DFT results

Formula & Case & Method & Remark & ECoN in cation layer 1 (numbered from the positive face of the polarization) & ECoN in cation layer 2 (numbered from the positive face of the polarization) & ECoN in cation layer 3 (numbered from the positive face of the polarization) & ECoN in cation layer 4 (numbered from the positive face of the polarization) & ECoN in cation layer 5 (numbered from the positive face of the polarization) & ECoN in cation layer 6 (numbered from the positive face of the polarization) \\
\hline
a free-standing (001) film of 6 cation layers cut from polar orthorhombic (Pca21) ZrO2 & polar axis c, with 2 HCl taken up on each face per 27 Å² cell, faces named by its polarization as cut & r2SCAN+rVV10 & not checked against measurements; the film left that phase as it relaxed, and what it became depends on the search & 6.7 & 6.9 & 6.8 & 6.8 & 6.9 & 6.7 \\